DFT results

When LaEuN2 (R-3m) is calculated with DFT-r2SCAN, the net spin moment is 1.50 μB per atom.
We ran DFT-r2SCAN on Ra$_3$Pd$_8$ (R3m, #160) (remark: the magnetic order is undecided) and found that its net spin moment is 0.00 μB per atom.
When Hf$_2$Pd (I4/mmm, #139) is calculated with DFT-r2SCAN, the net spin moment is 0.00 μB per atom.
We ran DFT-r2SCAN on IrCu$_7$ (Fm$\bar{3}$m, #225) and found that its net spin moment is 0.00 μB per atom.
When ScTiN2 (I41/amd) is calculated with DFT-r2SCAN, the net spin moment is 0.00 μB per atom.
When BeGa$_2$Te$_4$ (I$\bar{4}$, #82) is calculated with r2SCAN+rVV10, the net spin moment is 0.00 μB per atom.
We ran DFT-PBE on BaLaGa (Cmcm, #63) and found that its net spin moment is 0.00 μB per atom.
When Mg$_2$InNbO$_6$ (R3, #146) is calculated with DFT-r2SCAN, the net spin moment is 0.00 μB per atom.
We ran r2SCAN+rVV10 on PbMgCl6 (P312) and found that its net spin moment is 0.00 μB per atom.
When copper(I) arsenide (P6$_3$/mmc, #194) is calculated with DFT-r2SCAN, the net spin moment is 0.00 μB per atom.
We ran r2SCAN+rVV10 on PtHg (R$\bar{3}$m, #166) and found that its net spin moment is 0.00 μB per atom.
When Na$_8$HgCd$_3$Br$_{16}$ (Pm, #6) is calculated with r2SCAN+rVV10, the net spin moment is 0.00 μB per atom.
When AcGaGe (Imma, #74) is calculated with DFT-PBEsol, the net spin moment is 0.00 μB per atom.
We ran r2SCAN+D4 on AsTeI (P2$_1$/m, #11) and found that its net spin moment is 0.00 μB per atom.
When BeAl$_2$Te$_4$ (I$\bar{4}$2m, #121) is calculated with HSE06+D3, the net spin moment is 0.00 μB per atom.
We ran DFT-PBEsol on Co$_4$Zn$_5$Ge$_3$ (P4mm, #99) and found that its net spin moment is 0.00 μB per atom.
We ran DFT-r2SCAN on Cd3In2O6 (C2/m) and found that its net spin moment is 0.00 μB per atom.
We ran r2SCAN+rVV10 on CrRh$_2$Te$_4$ (C2/m, #12) and found that its net spin moment is 0.00 μB per atom.
When NaAlGe$_2$O$_6$ (P1, #1) is calculated with DFT-r2SCAN, the net spin moment is 0.00 μB per atom.
When CsRh2AsP (I4mm) is calculated with DFT-PBE, the net spin moment is 0.00 μB per atom.
We ran DFT-r2SCAN on NdThP$_3$Se (P2/m, #10) (remark: 4f moments left out) and found that its net spin moment is 0.00 μB per atom.
We ran r2SCAN+rVV10 on PbSnO3 (R-3) and found that its net spin moment is 0.00 μB per atom.
When SbO(AsO4) (P212121) is calculated with r2SCAN+rVV10, the net spin moment is 0.00 μB per atom.
When PbTaF7 (C2/c) is calculated with DFT-r2SCAN, the net spin moment is 0.00 μB per atom.